| crystal | system | theory | remark | smallest-magnitude principal value of the ²⁹Si hyperfine tensor [MHz] | ²⁹Si principal hyperfine coupling constant (intermediate in magnitude) [MHz] | largest-magnitude principal value of the ²⁹Si hyperfine tensor [MHz] |
|---|---|---|---|---|---|---|
| Si | carbon interstitial, charge +1, spin 1/2, about C2v symmetry, nucleus: Si with 4 Si at 2.34 to 2.36 Å, 6.77 Å from the atom with the most spin, mean of 4 alike | HSE06 hybrid DFT | the isotropic part lacks core polarization | -3.32 | -3.50 | -4.25 |